Computed values

At the PET-OMAD-S (machine-learned potential) level, wurtzite AlP [P63mc] (uniaxially strained by -2% along [1-100]) shows an atomic volume of 20.3 Å3/atom.

At the PBE level, HfZrSi2O8 [Pmm2] (remark: doubtful: it includes the strain energy of another functional's geometry) shows an E_f of -2.47 eV atom⁻¹.

At the PBEsol+D3 level, Si2GeO6 [C222] (uniaxially strained by +2% along [100]) shows a ΔE vs. the undeformed cell of 1.829 meV/atom and a stress along the uniaxial loading direction (positive for tension) of 2.074 GPa.

At the PBE level, Hf3SiO8 [C2/m] (under biaxial strain of +2% in the (010) plane) shows a cell parameter a of 9.471 Å, a cell length b of 6.160 Å, a unit cell dimension c of 4.839 Å, a volumetric mass density of 8.136 g/cm^3, an average distance from each atom to its closest neighbor of 1.942 Å and a shortest O–neighbor distance in the first coordination shell of 1.830 Å.